Within r2SCAN meta-GGA, MgAuZn2 (space group #139) (on the lattice of MgPdZn2) is found to have a lowest zone-center optical phonon frequency (negative if imaginary) of 109.8 1/cm.